Simulation summary

compound	space group	system	theory	remark	defect formation enthalpy ΔH<sub>f</sub> [eV]
Ti<sub>2</sub>TaMo<sub>2</sub>	#166	neutral point defect V<sub>Ti</sub>, 35-atom supercell, referenced to the pure elements	DFT (r2SCAN)	-	3.24
La<sub>6</sub>Ge<sub>2</sub>AsTe<sub>3</sub>	#2	neutral point defect V<sub>La</sub> (next to 1 As, 2 Ge and 3 Te), 36-atom supercell, referenced to the pure elements	SevenNet-0 (machine-learned potential)	-	3.18
SrCuTeO<sub>6</sub>	#149	neutral point defect Te<sub>i</sub>, 27-atom supercell, referenced to the pure elements	DFT (r2SCAN)	doubtful: the cells may differ in a second way, such as a distortion that only some of them made, so their differences needn't come from the stated change	-3.72
Ga<sub>2</sub>PBi	#122	neutral point defect P<sub>Bi</sub>, 32-atom supercell, referenced to the pure elements	WC	doubtful: it includes the strain energy of another functional's geometry	-0.54
In<sub>3</sub>Ga<sub>4</sub>Sb<sub>7</sub>	#1	neutral point defect V<sub>In</sub> (site 2 of 3), 28-atom supercell, referenced to the pure elements	DFT (PBEsol)	-	1.93
Ca<sub>2</sub>ScPt<sub>7</sub>P<sub>3</sub>	#119	neutral point defect V<sub>Pt</sub> (site 2 of 4), 26-atom supercell, referenced to the pure elements	DFT (r2SCAN)	-	1.80
In<sub>5</sub>Al<sub>3</sub>Sb<sub>8</sub>	#8	neutral point defect Al<sub>i</sub>, 48-atom supercell, referenced to the pure elements	DFT-LDA	doubtful: it includes the strain energy of another functional's geometry	1.58
LaCu<sub>2</sub>Zn<sub>10</sub>	#2	neutral point defect V<sub>Cu</sub>, 26-atom supercell, referenced to the pure elements	DFT (r2SCAN)	-	1.14
Fe<sub>4</sub>Pt<sub>3</sub>Pd	#123	neutral point defect Pt<sub>Fe</sub>, 32-atom supercell, referenced to the pure elements	r2SCAN+rVV10	doubtful: it includes the strain energy of another functional's geometry	0.08
vanadium(III) oxyfluoride	#92	neutral point defect v<sub>V</sub>, 24-atom supercell, referenced to the pure elements	DFT (PBEsol)	-	1.48
InAl<sub>7</sub>N<sub>8</sub>	#8	neutral point defect In<sub>i</sub>, 32-atom supercell, referenced to the pure elements	hybrid DFT (HSE06)	doubtful: it includes the strain energy of another functional's geometry	12.09
InGa<sub>2</sub>Al<sub>2</sub>N<sub>5</sub>	#107	neutral point defect Al<sub>Ga</sub> (6-fold site), 50-atom supercell, referenced to the pure elements	DFT (PBEsol)	-	-2.35
InGa<sub>3</sub>Al<sub>4</sub>As<sub>8</sub>	#6	neutral point defect V<sub>As</sub> (site 7 of 8), 64-atom supercell, referenced to the pure elements	DFT (PBEsol)	-	2.91
Hf3ZrCo4	R-3m	neutral Co vacancy (next to 5 Hf and 3 Zr), 32-atom cell, from the pure elements	DFT (r2SCAN)	-	1.84
Mg<sub>3</sub>Sn<sub>5</sub>O<sub>8</sub>	#6	neutral point defect V<sub>Sn</sub> (site 5 of 5), 32-atom supercell, referenced to the pure elements	r2SCAN+D3(BJ)	-	1.87
SrZnSbF	P4/nmm	neutral Sb vacancy, 32-atom cell, from the pure elements	DFT (PBEsol)	doubtful	1.73
Ca<sub>2</sub>La<sub>2</sub>Ru	#123	neutral point defect Ca<sub>La</sub>, 30-atom supercell, referenced to the pure elements	PET-MAD-S 1.6 (machine-learned potential)	-	0.37
Ga<sub>8</sub>AsSb<sub>7</sub>	#38	neutral point defect Ga<sub>i</sub>, 32-atom supercell, referenced to the pure elements	r2SCAN+rVV10	doubtful	2.10
Hf<sub>3</sub>ZrSe<sub>6</sub>Te<sub>2</sub>	#10	neutral point defect Se<sub>i</sub>, 24-atom supercell, referenced to the pure elements	rVV10	-	1.71
TaNb<sub>7</sub>N<sub>5</sub>	#38	neutral point defect V<sub>N</sub> (next to 6 Nb), 26-atom supercell, referenced to the pure elements	hybrid DFT (HSE06)	doubtful: it includes the strain energy of another functional's geometry	2.50
PbCd3S4	Pm	neutral Cd vacancy (site 1 of 3), 32-atom cell, from the pure elements	r2SCAN+rVV10	doubtful: it includes the strain energy of another functional's geometry	3.27
zinc selenide	#160	neutral point defect V<sub>Zn</sub> (site 2 of 4), supercell size: 32 atoms, chemical potential limit: Se-rich	hybrid DFT (HSE06)	doubtful: it includes the strain energy of another functional's geometry	2.53
MoIr<sub>2</sub>Co	#63	neutral point defect Ir<sub>Mo</sub>, 32-atom supercell, referenced to the pure elements	PET-OMat-S (machine-learned potential)	-	1.52
HfIrAl5	P4/mmm	neutral Ir-on-Al antisite (11-fold site), 56-atom cell, from the pure elements	DFT (PBEsol)	-	-0.24
YCuAs<sub>2</sub>	#12	neutral point defect Cu<sub>Y</sub>, 32-atom supercell, referenced to the pure elements	SevenNet-l3i5 (machine-learned potential)	-	4.43
NbSeBr3	P2/c	neutral Nb interstitial, 40-atom cell, from the pure elements	PET-OMat-S+D3(BJ) (machine-learned potential)	-	0.35
ScFe<sub>12</sub>	#71	neutral point defect V<sub>Fe</sub> (site 1 of 3), supercell size: 26 atoms, chemical potential limit: Fe-rich	DFT (r2SCAN)	-	1.95
Zr<sub>6</sub>CoCl<sub>15</sub>	#229	neutral point defect Cu<sub>i</sub>, 44-atom supercell, referenced to the pure elements	DFT (PBEsol)	doubtful	2.12
Ga3AlP2As2	Cmm2	neutral P-on-Ga antisite (site 2 of 2), 32-atom cell, from the pure elements	DFT (r2SCAN)	-	2.97
NbCoAl<sub>5</sub>	#123	neutral point defect V<sub>Co</sub>, 28-atom supercell, referenced to the pure elements	MACE-MPA-0 (machine-learned potential)	-	2.04
Al5P3Sb2	Imm2	neutral P vacancy (site 1 of 2), 50-atom cell, from the pure elements	AM05	doubtful: it includes the strain energy of another functional's geometry	3.39
Ti<sub>4</sub>WAl<sub>2</sub>C<sub>3</sub>	#160	neutral point defect V<sub>Ti</sub> (site 3 of 4), 40-atom supercell, referenced to the pure elements	DFT (PBEsol)	-	5.84